Simulation summary

formula, space group, theory, remark, formation energy [eV per atom]
LiTi₃S₆, P3̄m1, PET-OMat-S (machine-learned potential), doubtful: it includes the strain energy of another functional's geometry, -1.34